Q: What does PBEsol give for Ti2PdNiSi4 [Pm]?
A: The unit cell dimension a is 4.728 Å, the b-axis length is 3.711 Å, the length of lattice vector c is 6.306 Å, the crystal density is 5.605 g cm⁻³, the mean nearest-neighbor separation is 2.403 Å and the conventional-cell β is 92.33 deg.

Q: What does PBEsol give for ordered SrHf0.5Ti0.5O3 [P4/mmm] (+3% strain applied along the [100] axis)?
A: The electron effective mass m* is 0.62 m0.

Q: What does PET-MAD-S 1.6 (machine-learned potential) give for 4H-Ge [P6_3/mmc] (strained +3.6% in shear between [1-100] and [11-20])?
A: The wavenumber of the lowest-lying optical phonon at the Brillouin zone centre (negative if imaginary) is 47.90 1/cm.

Task: estimate the PBE result for a sheet of MoSSe (remark: doubtful).
Answer: electron affinity 4.15 eV

Q: What does PBEsol give for a sheet of WMoSe4?
A: The heat of formation is -0.64 eV atom⁻¹.

Q: What does r2SCAN give for Sn5Ge11 [P3m1] (at 3 GPa)?
A: The volumetric change is -4.505 %.

Q: What does LDA give for GeSc2Se2Te2 [R-3m] (under 2 GPa pressure)?
A: The volume per atom is 25.3 Å^3/atom.

Task: estimate the LDA result for CuMn2AsSe4 [Cm] (under biaxial strain of +2% in the (001) plane).
Answer: maximum local spin moment 4.322 μ_B